First-principles data

- Si dangling bond (backed by three N) with added Cl near the interface of SiO2 on Si3N4, 6.8 Å into the amorphous Si3N4 from interface 1: HSE06 (remark: one site in one model; a metastable level; the glass itself may hold the carrier; a lower structure may be missing; this method missed its lab check) +1/0 trap level above the valence band edge of amorphous Si3N4 0.23 eV